Computed values

GGA-PBEsol predicts that PbSc2ZrO6 in R32 (at 16 GPa) has a CBM effective mass of 0.65 mₑ.

PET-OMat-S (machine-learned potential) predicts that Ti$_2$SrBaO$_6$ in P4/mmm (ε = +1% along [001], all other strain components zero) has a strain energy of 1.082 meV atom⁻¹ and a uniaxial stress σ (positive in tension) of 2.714 GPa.

vdW-DF2 predicts that MnHg3 in P4/mmm has a magnetic moment per atom of 0.00 μB per atom.

GGA-PBE predicts that Ni$_5$Co$_3$Si$_8$ in Pm (-2% uniaxial strain parallel to [001]) has a volume of 12.0 Å³/atom.